We ran GGA-PBEsol on tetragonal (P42/nmc) ZrO2 with Al on 6.25% of the cation sites, Gd on 6.25% of the cation sites and compensating vacancies on 3.12% of the O sites (stress-free, one quasi-random Zr28Al2Gd2O62 cell) (remark: not checked against measurements) and found that its short lattice constant of the pseudocubic cell is 5.069 Å, its pseudocubic lattice parameter bpc, with apc ≤ bpc ≤ cpc is 5.108 Å and its longest pseudocubic lattice constant is 5.119 Å.
We ran RPBE on the Σ3 (11 11 -4)/(1 1 16) [1-10] asymmetric tilt GB in bcc Mo (remark: the same calculation in r2SCAN missed its lab check) and found that its γGB is 1.332 J m⁻².
We ran harmonic transition-state theory on r2SCAN+rVV10//rev-vdW-DF2 on bond scission in CH2OH* to give CH2* and OH* on NiSi(010) with a mixed Ni–Si termination (axis convention b < a < c) (remark: the same calculation in rev-vdW-DF2 missed its lab check on barriers) and found that its decadic logarithm of the forward rate coefficient in s⁻¹ at 200 °C is 8.8, its decadic logarithm of the forward rate coefficient in s⁻¹ at 300 °C is 9.6, its decadic logarithm of the forward rate coefficient in s⁻¹ at 400 °C is 10.2 and its log10 of the backward rate constant in site⁻¹ s⁻¹ at 300 °C and unit coverages is -4.8.
We ran ωB97M-V//r2SCAN+rVV10 on the etch step (*Ge)Ge(OH)3 + H2O(g) + H2O(g) → *GeH + Ge(OH)4(g) + H2O(g) (H2O breaking the last Ge-Ge back bond, with a second H2O as the proton's relay; once the site has reacted with 2 H2O) on Si0.5Ge0.5(100)-(2×1) with one H per dimer atom (1.22 nm² cell) (remark: not checked against measurements; one random arrangement of the alloy) and found that its total co-adsorption energy of the two molecules in the initial state, negative for binding is -0.92 eV, its energy of reaction between the separated reactants and the separated products is 0.26 eV, its energy of the adsorbed product state with respect to the separated reactants is -0.66 eV and its total desorption energy of both volatile products is 0.92 eV.